tetragonal MgZr<sub>2</sub>Ga (P4/mmm, no. 123)
functional: DFT (r2SCAN)
ΔE<sub>f</sub>: -0.3 eV/atom

orthorhombic Ba<sub>2</sub>Ag<sub>2</sub>In (Immm, no. 71)
functional: hybrid DFT (HSE06)
ΔE<sub>f</sub>: -0.3 eV/atom

tetragonal BeTe (P4<sub>2</sub>/mnm, no. 136)
functional: DFT (PBEsol)
ΔE<sub>f</sub>: -0.3 eV/atom

hexagonal KCdP (P6<sub>3</sub>/mmc, no. 194)
functional: PET-OMat-S (machine-learned potential)
ΔE<sub>f</sub>: -0.4 eV/atom

triclinic CdAlInSeTe<sub>3</sub> (P1, no. 1)
functional: r²SCAN+D3(BJ)-ATM
ΔE<sub>f</sub>: -0.6 eV/atom

hexagonal YAuO<sub>2</sub> (P6<sub>3</sub>/mmc, no. 194)
functional: DFT (PBEsol)
ΔE<sub>f</sub>: -2.3 eV/atom

rhombohedral PbGe<sub>2</sub>Si<sub>7</sub> (R3m, no. 160)
functional: PET-OMat-S (machine-learned potential)
ΔE<sub>f</sub>: 0.1 eV/atom

tetragonal ordered Ta<sub>2</sub>Ge<sub>0.5</sub>Si<sub>0.5</sub> (I422, no. 97)
functional: DFT (PBEsol)
ΔE<sub>f</sub>: -0.5 eV/atom

hexagonal BaGa<sub>5</sub> (P6/mmm, no. 191)
functional: hybrid DFT (HSE06)
ΔE<sub>f</sub>: -0.3 eV/atom

BeSnPAs (I212121)
functional: PET-MAD-S 1.6 (machine-learned potential)
ΔE<sub>f</sub>: -0.3 eV/atom

triclinic Ga<sub>2</sub>Si<sub>4</sub>O<sub>11</sub> (P-1, no. 2)
functional: HSE06+D3(BJ)
ΔE<sub>f</sub>: -2.6 eV/atom

orthorhombic CuAl (Amm2, no. 38)
functional: DFT (PBEsol)
ΔE<sub>f</sub>: 0.0 eV/atom
measured: CuAl (η2, C2/m): formation enthalpy -39.9 kJ/mol

orthorhombic Ti<sub>3</sub>VRh<sub>2</sub>Pt<sub>2</sub> (Fmmm, no. 69)
functional: r²SCAN+SOC
remark: not the ground state; doubtful: it includes the strain energy of another functional's geometry
ΔE<sub>f</sub>: -0.8 eV/atom

trigonal NaRhSe<sub>2</sub> (P-3m1, no. 164)
functional: PET-OMat-S (machine-learned potential)
ΔE<sub>f</sub>: -0.7 eV/atom

hexagonal KBrF<sub>2</sub> (P6<sub>3</sub>/mmc, no. 194)
functional: r²SCAN+D3(BJ)
ΔE<sub>f</sub>: -2.0 eV/atom

monoclinic TiGeSi (C2/c, no. 15)
functional: hybrid DFT (HSE06)
remark: doubtful: it includes the strain energy of another functional's geometry
ΔE<sub>f</sub>: -0.5 eV/atom